First-principles data

wurtzite ZnO (P63mc, No. 186), C atom occupying an O lattice site (C_O), charge 0, spin 1, about C1 symmetry, nucleus: Zn with 3 O at 1.96 to 2.01 Å and 1 C at 2.01 Å, 2.01 Å from the atom with the most spin
functional: HSE06
remark: the isotropic part lacks core polarization
a_iso(⁶⁷Zn): 22.9 MHz
axial component (A∥ − A_iso)/2 of the ⁶⁷Zn hyperfine tensor: 4.91 MHz